First-principles data

amorphous In-Zn oxide (In:Zn = 5:1), O atom (bonded to 3 In and 1 Zn at 2.06 to 2.21 Å), defect-free, quenched sample 5; r2SCAN (remark: such values missed their lab check; a learned potential made the glass); quadrupole coupling C_Q of ¹⁷O 2.74 MHz; field-gradient asymmetry η 0.31
a-InGaZnO (In:Ga:Zn = 1:2:1), O atom (bonded to 2 Ga and 1 Zn; 3.23 Å from the defect) at an O vacancy holding two H (charge +2; as one H on metal and a hydroxyl; the missing O was bonded to 2 Ga and 1 Zn; nearest metals Ga at 1.6 Å, Zn at 2.7 Å, Ga at 2.8 Å, Ga at 2.8 Å and Ga at 3.1 Å); r2SCAN (remark: such values missed their lab check; a learned potential made the glass); quadrupole coupling C_Q of ¹⁷O 5.47 MHz; field-gradient asymmetry η 0.57